Computed values

Fe2NbIn (space group P3m1) by r²SCAN+rVV10 (remark: the magnetic order is undecided) → total magnetic moment per atom 0.53 μB per atom
Ti5As2 (space group P4/mmm) by r²SCAN+rVV10 → ΔEf -0.56 eV per atom
Li2Mn2GaTe5 (space group P21), (001) face by DFT (r2SCAN) → E_surf 0.29 J m⁻²
K3Cu4Te4 (space group P63/mmc) by HSE06+D3 → total magnetic moment per atom 0.00 μB per atom
Pt2Au2IrO5 (space group C2/m) by DFT (r2SCAN) → largest atomic magnetic moment 0.39 μB, net magnetization 0.01 T, abs(P(EF)) 5 %, energy advantage of parallel spin alignment over the best alternative arrangement -19 meV per magnetic atom
MnBi (space group P4/mmm) by r²SCAN with spin-orbit coupling, self-consistent → magnetic anisotropy constant K (r²SCAN, self-consistent) 10.34 MJ/m³, magnetocrystalline anisotropy energy (MAE) per magnetic atom from self-consistent r²SCAN calculations 2.995 meV
Sc7HfO4N4 (space group P4/mmm) by DFT (PBEsol) → total magnetic moment per atom 0.00 μB per atom
Nb3Mn3C (space group I41md) by DFT (r2SCAN) → calculated Eg 0.00 eV
SnMoSe5 (space group P1) by r²SCAN+rVV10 → ΔEf -0.49 eV per atom
Ti5Co2AlC5 (space group P4/mmm) by DFT (PBEsol) → K0 235 GPa
SrYMgZr2N5 (space group P3m1) by DFT (r2SCAN) → cell volume per atom 13.9 Å3/atom
CoRuWTe6 (space group C2/m) by r²SCAN+rVV10 → cell volume per atom 25.1 Å3/atom
Pd2CdPb (space group Fm-3m) by r²SCAN+rVV10 → ρ_calc 12.17 g/cm³, ΔE vs. competing phases 56 meV/atom, atomization energy per atom 3.66 eV per atom, electronic DOS g(EF) 0.31 per eV per atom
NaMoSi2O6 (space group P-1) by DFT (r2SCAN) → largest atomic magnetic moment 1.24 μB, net magnetization 0.00 T, energy advantage of parallel spin alignment over the best alternative arrangement -168 meV per magnetic atom
Li2Ba4ScOsO6F6 (space group I4/mmm) by r²SCAN+rVV10 → total magnetic moment per atom 0.00 μB per atom
SiNI (space group Pca21) by DFT (r2SCAN) → ρ_calc 4.32 g/cm³, ΔE vs. competing phases 97 meV/atom, atomization energy per atom 4.40 eV per atom
VCr3Mn (space group Cmmm) by DFT (r2SCAN) → ρ_calc 6.63 g/cm³, ΔE vs. competing phases 13 meV/atom, atomization energy per atom 3.75 eV per atom, electronic DOS g(EF) 0.19 per eV per atom
Hf5Fe2Cu (space group P3m1) by DFT (r2SCAN) (remark: the magnetic order is undecided) → net magnetization 0.29 T, energy advantage of parallel spin alignment over the best alternative arrangement 0.0 meV per magnetic atom
Zr3B2P8O24F10 (space group P-1) by r²SCAN+rVV10 → ρ_calc 2.94 g/cm³, ΔE vs. competing phases 30 meV/atom, atomization energy per atom 5.76 eV per atom
BaY2TiO6 (space group R3) by DFT (r2SCAN) → cell volume per atom 13.8 Å3/atom
Rb2ScSbSe4 (space group R-3m) by r²SCAN, harmonic → frequency of the leading phonon instability in r²SCAN (negative, 0 if no mode is unstable) -34 cm-1
Fr2Te (space group Pnma), (011) face by r²SCAN+rVV10 → E_surf 0.26 J m⁻²
AgMn2AlTe4 (space group C2), (001) face by r²SCAN+rVV10 → E_surf 0.15 J m⁻²
Co3Pd4B3 (space group P63mc) by DFT (r2SCAN) → ΔEf -0.11 eV per atom